{"compound": "orthorhombic Ge2N2O", "space_group": "Cmc2_1", "method": "DFT (r2SCAN)", "Voigt–Reuss–Hill shear modulus [GPa]": 65.77, "isotropic Young's modulus in the Voigt–Reuss–Hill (VRH) scheme [GPa]": 157.0}
{"compound": "Sn4SSe2Te", "space_group": "Pmmm", "method": "DFT (LDA)", "remark": "doubtful", "Voigt–Reuss–Hill shear modulus [GPa]": 27.98, "isotropic Young's modulus in the Voigt–Reuss–Hill (VRH) scheme [GPa]": 72.38, "VRH Poisson's ratio": 0.293, "longitudinal acoustic velocity (polycrystalline average) [km/s]": 3.897, "vt (polycrystal) [km/s]": 2.108, "Debye temperature (elastic) [K]": 236.1}
{"compound": "cubic PbCd3Se4", "space_group": "Pm-3m", "method": "PET-OMAD-S (machine-learned potential)", "Voigt–Reuss–Hill shear modulus [GPa]": 27.69, "isotropic Young's modulus in the Voigt–Reuss–Hill (VRH) scheme [GPa]": 72.58, "largest normal-mode wavenumber at the simulation cell's Brillouin-zone center [cm^-1]": 150.7, "VRH Poisson's ratio": 0.311, "longitudinal acoustic velocity (polycrystalline average) [km/s]": 3.668, "vt (polycrystal) [km/s]": 1.922}
{"compound": "monoclinic Ga2In6Se5S3", "space_group": "Pm", "method": "PET-OMat-S+D3(BJ) (machine-learned potential)", "Voigt–Reuss–Hill shear modulus [GPa]": 15.45, "isotropic Young's modulus in the Voigt–Reuss–Hill (VRH) scheme [GPa]": 39.36, "VRH Poisson's ratio": 0.274}
{"compound": "TiTa2Ru3", "space_group": "P4/mmm", "method": "PET-OMat-S (machine-learned potential)", "Voigt–Reuss–Hill shear modulus [GPa]": 72.16, "isotropic Young's modulus in the Voigt–Reuss–Hill (VRH) scheme [GPa]": 196.2, "C11 [GPa]": 351.2, "C12 [GPa]": 160.5, "C13 [GPa]": 197.1, "C33 [GPa]": 288.1}
{"compound": "monoclinic Y2SiGeO7", "space_group": "Cm", "method": "MACE-MPA-0 (machine-learned potential)", "Voigt–Reuss–Hill shear modulus [GPa]": 50.30, "isotropic Young's modulus in the Voigt–Reuss–Hill (VRH) scheme [GPa]": 133.3, "largest normal-mode wavenumber at the simulation cell's Brillouin-zone center [cm^-1]": 957.4, "ΔH_mix relative to Y2Si2O7 (C2/m) and Y2Ge2O7 (C2/m) [meV atom⁻¹]": 4.337}
{"compound": "tetragonal CdCs2Cl2F2", "space_group": "I4/mmm", "method": "DFT (PBE)", "Voigt–Reuss–Hill shear modulus [GPa]": 7.69, "isotropic Young's modulus in the Voigt–Reuss–Hill (VRH) scheme [GPa]": 20.51, "C11 [GPa]": 32.63, "C12 [GPa]": 5.64, "C13 [GPa]": 16.64, "C33 [GPa]": 55.10}
{"compound": "trigonal Ti2Hf3SiC6", "space_group": "P31m", "method": "PET-OMAD-S (machine-learned potential)", "Voigt–Reuss–Hill shear modulus [GPa]": 71.88, "isotropic Young's modulus in the Voigt–Reuss–Hill (VRH) scheme [GPa]": 190.8, "largest normal-mode wavenumber at the simulation cell's Brillouin-zone center [cm^-1]": 766.8, "VRH Poisson's ratio": 0.327, "longitudinal acoustic velocity (polycrystalline average) [km/s]": 6.016, "vt (polycrystal) [km/s]": 3.049}
{"compound": "orthorhombic Nb2TaCN2", "space_group": "Imm2", "method": "PET-MAD-S 1.6 (machine-learned potential)", "Voigt–Reuss–Hill shear modulus [GPa]": 126.2, "isotropic Young's modulus in the Voigt–Reuss–Hill (VRH) scheme [GPa]": 329.6}
{"compound": "tetragonal Ga2Li2SiGe", "space_group": "P-4m2", "method": "DFT (r2SCAN)", "Voigt–Reuss–Hill shear modulus [GPa]": 48.38, "isotropic Young's modulus in the Voigt–Reuss–Hill (VRH) scheme [GPa]": 115.0, "ΔH_mix relative to LiGaSi (F-43m) and LiGaGe (F-43m) [meV atom⁻¹]": 0.971, "VRH Poisson's ratio": 0.189, "longitudinal acoustic velocity (polycrystalline average) [km/s]": 5.558, "vt (polycrystal) [km/s]": 3.443}
{"compound": "Ni2Cu5", "space_group": "C2/m", "method": "EAM (force field)", "Voigt–Reuss–Hill shear modulus [GPa]": 56.84, "isotropic Young's modulus in the Voigt–Reuss–Hill (VRH) scheme [GPa]": 151.2}
{"compound": "zinc-blende Si0.5Ge0.5", "method": "DFT (r2SCAN)", "Voigt–Reuss–Hill shear modulus [GPa]": 64.37, "isotropic Young's modulus in the Voigt–Reuss–Hill (VRH) scheme [GPa]": 154.2, "C11 [GPa]": 150.0, "C12 [GPa]": 52.31, "C44 [GPa]": 77.46, "VRH Poisson's ratio": 0.197}